Within r²SCAN, RbMn7Ge2 [Cmcm] is found to have a bulk modulus B0 of 31 GPa.
Y4Ga2N [I4/mmm, no. 139] was studied in r²SCAN, where its bulk modulus B0 equals 77 GPa.
ZrZnAl2 [P4/mmm, no. 123] was studied in r²SCAN, where its bulk modulus B0 equals 112 GPa.
Within r²SCAN+rVV10, wurtzite GaAs [P63mc] is found to have a bulk modulus B0 of 75 GPa. As measured, GaAs (cubic, F-43m) has a bulk modulus of 75 GPa.
Within r²SCAN, Ac3MnSi5 [P-62m, no. 189] is found to have a bulk modulus B0 of 79 GPa.
Rh4As3Se5 [R3, no. 146] was studied in r²SCAN, where its bulk modulus B0 equals 135 GPa.
Zr5H4S2 [I4/mmm, no. 139] was studied in r²SCAN, where its bulk modulus B0 equals 122 GPa.
ThPaC2 [R-3m, no. 166] was studied in r²SCAN+rVV10, where its bulk modulus B0 equals 158 GPa.